First-principles data

Ta2WRu (Fm-3m) / DFT-r2SCAN / bulk modulus 268 GPa
SnY2CaO6 (R3) / MACE-MPA-0 (machine-learned potential) / bulk modulus 125 GPa
MgZr2Si (P4/mmm) / DFT-HSE06 / bulk modulus 102 GPa
SnNaAs (P3m1) / PET-MAD-S 1.6 (machine-learned potential) / bulk modulus 33 GPa
Lu2S2O6ClF (Pm) / SevenNet-0 (machine-learned potential) / bulk modulus 44 GPa
BiGaCd2O6 (R3) / DFT-PBEsol / bulk modulus 146 GPa
Pd2KH (Fd-3m) / DFT-PBEsol / bulk modulus 71 GPa
ordered K1.5Na0.5N2I (Cm) / PET-MAD-S 1.6 (machine-learned potential) / bulk modulus 14 GPa